| Compound | Functional | Remark | Ideal work of separation [J/m²] |
|---|---|---|---|
| fcc Co (100) deposited on MgSc₂S₄ (100) | r²SCAN+rVV10 | this method failed a lab check: work of separation | 1.41 |